Simulation summary

compound  symmetry  case  theory  ΔE_f [eV]
Ni37MnO38  R-3  neutral Ni vacancy, Ni-rich  r2SCAN+U  2.2
FeIr2  Immm, no. 71  neutral Ir vacancy, Ir-rich  r2SCAN meta-GGA  1.7
Mg3VO4  Pm-3m, no. 221  neutral vanadium vacancy, V-rich  r2SCAN+U  0.9
MgB16N16  P3m1, no. 156  neutral N vacancy, N-rich  r2SCAN meta-GGA  4.9
Y2Hf2O7 pyrochlore  -  neutral O vacancy, O-rich  r2SCAN meta-GGA  4.8
Mg6Sb2Te3  I-4m2, no. 119  neutral Te vacancy, Te-rich  r2SCAN+rVV10  4.0
pyrochlore Nd2Ti2O7  -  neutral O vacancy, O-rich  r2SCAN meta-GGA  6.0
BiSb3Te3  R-3m, no. 166  neutral Te vacancy, Te-rich  r2SCAN+rVV10  1.6
Na8La10N2S17  Cm  neutral La vacancy, La-rich  r2SCAN meta-GGA  5.9
Au3InSb2  I4/mmm, no. 139  neutral In vacancy, In-rich  r2SCAN meta-GGA  1.4
Mg29Zn8Sc2O40  Pmm2, no. 25  neutral O vacancy, O-rich  r2SCAN meta-GGA  6.0
Si2As2H7  P-1  neutral Si vacancy, Si-rich  r2SCAN meta-GGA  0.1